Calculated properties

3C-silicon carbide (#216), Cr-on-Si substitution (Cr_Si), charge state +2, free-carrier scattering neglected, defect concentration 1 × 10²⁰ cm⁻³ / r2SCAN + T-matrix and Boltzmann transport (remark: this method missed its lab check on dopants that give free carriers) / mean phonon-defect scattering rate τ⁻¹ at 2 THz from the mass perturbation VM alone 0.051 ns⁻¹ / mean phonon-defect scattering rate τ⁻¹ at 3 THz from the mass perturbation VM alone 0.30 ns⁻¹ / mean phonon-defect scattering rate τ⁻¹ at 4 THz from the mass perturbation VM alone 1.2 ns⁻¹ / mean phonon-defect scattering rate τ⁻¹ at 6 THz from the mass perturbation VM alone 14 ns⁻¹ / mean phonon-defect scattering rate τ⁻¹ at 8 THz from the mass perturbation VM alone 79 ns⁻¹ / mean phonon-defect scattering rate τ⁻¹ at 12 THz from the mass perturbation VM alone 37 ns⁻¹
corundum-type gallium oxide, Al-on-Ga substitution (Al_Ga), 1 × 10²⁰ neutral defects per cubic centimeter / PBEsol (partly with r2SCAN force constants) + T-matrix and Boltzmann transport (remark: the same calculation in r2SCAN missed its lab check) / mean phonon-defect scattering rate τ⁻¹ at 1.5 THz from the mass perturbation VM alone 0.098 ns⁻¹ / mean phonon-defect scattering rate τ⁻¹ at 2 THz from the mass perturbation VM alone 0.32 ns⁻¹ / mean phonon-defect scattering rate τ⁻¹ at 3 THz from the mass perturbation VM alone 1.8 ns⁻¹ / mean phonon-defect scattering rate τ⁻¹ at 4 THz from the mass perturbation VM alone 9.3 ns⁻¹ / mean phonon-defect scattering rate τ⁻¹ at 6 THz from the mass perturbation VM alone 34 ns⁻¹ / mean phonon-defect scattering rate τ⁻¹ at 8 THz from the mass perturbation VM alone 40 ns⁻¹
wurtzite AlN (P63mc), Ru on Al's site, charge +1, no free-carrier scattering, 1e20 defects/cm³ / r2SCAN + T-matrix and Boltzmann transport (remark: this method missed its lab check on dopants that give free carriers) / mean phonon-defect scattering rate τ⁻¹ at 2 THz from the mass perturbation VM alone 1.1 ns⁻¹ / mean phonon-defect scattering rate τ⁻¹ at 3 THz from the mass perturbation VM alone 8.9 ns⁻¹ / mean phonon-defect scattering rate τ⁻¹ at 4 THz from the mass perturbation VM alone 64 ns⁻¹ / mean phonon-defect scattering rate τ⁻¹ at 6 THz from the mass perturbation VM alone 180 ns⁻¹ / mean phonon-defect scattering rate τ⁻¹ at 8 THz from the mass perturbation VM alone 59 ns⁻¹ / mean phonon-defect scattering rate τ⁻¹ at 12 THz from the mass perturbation VM alone 65 ns⁻¹
B4 zinc oxide, P-on-O substitution (P_O), charge state -1, free-carrier scattering neglected, defect concentration 1 × 10²⁰ cm⁻³ / PBEsol (partly with r2SCAN force constants) + T-matrix and Boltzmann transport (remark: the same calculation in r2SCAN missed its lab check on dopants that give free carriers; the change in the bonds probably reaches beyond the atoms calculated; the longest shear waves are probably too slow) / mean phonon-defect scattering rate τ⁻¹ at 0.5 THz from the mass perturbation VM alone 0.00065 ns⁻¹ / mean phonon-defect scattering rate τ⁻¹ at 1 THz from the mass perturbation VM alone 0.0096 ns⁻¹